r2SCAN gives Y4Sb3Bi (No. 13) a N(E) within ~0.4 eV of EF of 0.111 states/eV per atom and an energy relative to the I4/mmm ordering of -1.003 meV/atom.
rev-vdW-DF2 predicts that TaMo3Se8 (No. 187) (+1.6% biaxial strain in the (0001) plane, other dimensions held) has a N(E) within ~0.4 eV of EF of 0.215 states/eV per atom, an energy relative to the unstrained structure of 6.709 meV/atom and an average in-plane stress (tensile positive) of 3.271 GPa.
PBEsol gives Mg3IrO6 (R-3) (+1% biaxial strain in the (0001) plane) a N(E) within ~0.4 eV of EF of 0.620 states/eV per atom, an energy relative to the unstrained structure of 1.382 meV/atom and an average in-plane stress (tensile positive) of 2.225 GPa.
r2SCAN+D3(BJ) gives VPt3Se4Te4 (No. 156) (spins ferromagnetic) a N(E) within ~0.4 eV of EF of 0.398 states/eV per atom, a spin polarization near EF of 40.90 % and a maximum local spin moment of 1.869 μ_B.